Calculated properties

We ran r2SCAN on tetragonal ordered Sr₀.₅Ca₀.₅PbS₂ in P4/nmm and found that its E_f is -1.55 eV/atom. We ran PBEsol, Reuss's bound at 300 K on tetragonal CaPd₂Si₂ in I4/mmm and found that its Reuss-averaged bulk modulus at room temperature (PBEsol) is 109 GPa. We ran r2SCAN+rVV10 on Se6Br2 in C2 and found that its E_f is -0.02 eV/atom. We ran r2SCAN, averaged at 300 K on monoclinic CsHgScI₆ in P2/m and found that its ⟨m_h*⟩ is 1.35 m_e.